DFT results

We ran DFT-r2SCAN on Y₄Mg in R3̄m and found that its volume-normalised absorption cross-section of a small spherical particle in water over 400–700 nm is 21 μm²/μm³ and its volume-normalised absorption cross-section of a small spherical particle in water over 700–1350 nm is 5.6 μm²/μm³. We ran DFT-r2SCAN on NbWIr₆ in P4/mmm and found that its volume-normalised absorption cross-section of a small spherical particle in water over 400–700 nm is 6.1 μm²/μm³ and its volume-normalised absorption cross-section of a small spherical particle in water over 700–1350 nm is 2.7 μm²/μm³.